DFT results

* ZrO2 in the tetragonal P42/nmc structure with Y replacing 6.25% of the cations, charge-balanced by vacancies on 1.56% of the O sites, in-plane lattice fixed to the polar phase's (001) plane at +1% biaxial strain, most stable orientation of this phase, one Zr30Y2O63 special quasirandom structure: r²SCAN+rVV10 effective coordination number of Y 7.5, mean bond length of Y 2.326 Å, effective coordination number of Zr 6.2, mean bond length of Zr 2.146 Å, effective coordination number of O 3.2, mean bond length of O 2.154 Å
* 6.25 cat.% Y-doped tetragonal ZrO2 (P42/nmc) with 1.56% compensating plus 3.12% uncompensated vacancies on the O sites, σ = 0, single SQS configuration, Zr30Y2O61: r²SCAN+rVV10 effective coordination number of Y 7.8, mean bond length of Y 2.318 Å, effective coordination number of Zr 6.6, mean bond length of Zr 2.156 Å, effective coordination number of O 3.5, mean bond length of O 2.165 Å
* rutile TiO2 with 2 Y for Ti and 1 O vacancy in 8 formula units, lowest arrangement found, (110) film at +2% biaxial strain, space group Imm2: r²SCAN+rVV10 (remark: not checked against measurements; for one orientation of the dopants) effective coordination number of Y 6, largest displacement of Y from its ideal site 0.12 Å, largest displacement of O from its ideal site 0.25 Å
* ZrO2:(Y,Ta) in the polar Pca2₁ phase, on 6.25% and 6.25% of cation sites respectively, in-plane lattice fixed to the polar phase's (001) plane at 0% biaxial strain, most stable orientation of this phase, one Zr28Y2Ta2O64 special quasirandom structure: r²SCAN+rVV10 effective coordination number of Y 6.8, mean bond length of Y 2.263 Å, effective coordination number of Zr 6.7, mean bond length of Zr 2.146 Å, effective coordination number of Ta 6.6, mean bond length of Ta 2.045 Å
* nonpolar orthorhombic Pbcn polymorph of HfO2 at cation fractions of 6.25% Y and 6.25% Ta, σ = 0, single SQS configuration, Hf28Y2Ta2O64: r²SCAN+rVV10 effective coordination number of Y 5.8, mean bond length of Y 2.221 Å, effective coordination number of Hf 5.8, mean bond length of Hf 2.080 Å, effective coordination number of Ta 5.7, mean bond length of Ta 1.987 Å
* antipolar orthorhombic (Pbca) ZrO2 with Y on 18.8% of the cation sites and compensating vacancies on 4.69% of the O sites, stress-free, one quasi-random Zr26Y6O61 cell: r²SCAN+rVV10 (remark: the antipolar phase is strongly distorted; a more distorted form of the stress-free antipolar phase is lower) effective coordination number of Y 6.8, mean bond length of Y 2.297 Å, effective coordination number of Zr 6.6, mean bond length of Zr 2.142 Å, effective coordination number of O 3.4, mean bond length of O 2.163 Å
* HfO2:(Y,Ta) in the polar Pca2₁ phase, on 6.25% and 6.25% of cation sites respectively, (001) growth plane, +2% biaxial strain, disorder represented by a single quasi-random Hf28Y2Ta2O64 supercell: r²SCAN+rVV10 effective coordination number of Y 6.7, mean bond length of Y 2.277 Å, effective coordination number of Hf 6.6, mean bond length of Hf 2.143 Å, effective coordination number of Ta 6.3, mean bond length of Ta 2.046 Å
* (Y, Mo) co-doped anatase TiO2 (2 Y_Ti + 1 Mo_Ti in 8 f.u.), relaxed to zero stress, lowest-energy configuration sampled, SG P1: r²SCAN+rVV10 (remark: not checked against measurements; the anatase cell is partly reconstructed) effective coordination number of Y 6.6, largest displacement of Y from its ideal site 0.75 Å, mean bond length of Mo 1.841 Å, shortest bond of Mo 1.799 Å, effective coordination number of Mo 4.9, largest displacement of Mo from its ideal site 0.79 Å